First-principles data

CsAgSiF6 in P312 / PBEsol / bulk elastic modulus: 25 GPa
Fe₂CoPt₂Ni in P4mm / r²SCAN / min. optical phonon freq. at Γ (imag. as negative): 63.44 cm^-1